DFT results

- monoclinic Tl2TcI4Cl2 [C2/m]: r2SCAN+rVV10 shifted to the HSE06 gap zero-frequency electronic refractive index 2.53, electronic contribution to the dielectric constant 6.42, real part of the complex refractive index at 589 nm 3.18, Δn (long-wavelength limit) 0.179, birefringence Δn at 589 nm 0.673, energy at which direct absorption first reaches 1 per micrometre 2.03 eV
- orthorhombic Sc2InIO8 [Cmmm]: r2SCAN shifted to the HSE06 gap zero-frequency electronic refractive index 1.96, electronic contribution to the dielectric constant 3.82, real part of the complex refractive index at 589 nm 1.99, Δn (long-wavelength limit) 0.128, birefringence Δn at 589 nm 0.134, Abbe value 34